Simulation summary

1. Ni2Se3 [R-3m, no. 166]: rev-vdW-DF2 density of states within about 0.2 eV of the Fermi level 0.480 states/eV per atom
2. TiSOCl6 [P-1, no. 2], at 3 GPa: PET-OMAD-S+D3(BJ) (machine-learned potential) volume 19.6 Å³ per atom